Simulation summary

amorphous SiO2 with 4.1 OH/nm², reaction [C7H17NO2Si]H* + MoCl5 → [C7H17NO2Si]MoCl4* + HCl at a full inhibitor layer of (3-aminopropyl)triethoxysilane (bound by APTES + H* → SiC7H18NO2* + C2H6O; 1.4 per nm²), 1.45 nm² cell, gas at 10 Pa
functional: transition-state theory on optB88-vdW//r2SCAN+rVV10
remark: not checked against measurements; an unconfirmed saddle; one patch of a glass that a learned potential made; the slab has a lower form; with estimated vibrations
Arrhenius activation energy of the reaction from the adsorbed state (400 °C): 0.43 eV
log10 of the rate constant of the reaction from the adsorbed state in s⁻¹ (400 °C): 9.6
log10 of the reverse rate constant in s⁻¹ (400 °C): 8.9
log10 of the reaction probability per collision (400 °C): -1.5

a-Si3N4 slab terminated by NH2 (4.3 nm⁻²) and NH (4.3 nm⁻²), reaction Ru(PhEt)(Et-chd) → Ru(PhEt)* + Et-chd (Ru(PhEt)(Et-chd) = (1-ethyl-1,4-cyclohexadiene)(ethylbenzene)ruthenium), 1.16 nm² cell, gas at 10 Pa
functional: transition-state theory on rev-vdW-DF2//r2SCAN+rVV10
remark: this method missed its lab check on sticking probabilities; a lower path may exist; an approximate top, which may be no true saddle; crowded by its periodic images; its edge-sharing tetrahedra may be unusually reactive; one patch of a glass that a learned potential made; the slab has a lower form
Arrhenius activation energy of the reaction from the adsorbed state (250 °C): 2.37 eV
log10 of the rate constant of the reaction from the adsorbed state in s⁻¹ (250 °C): -7.8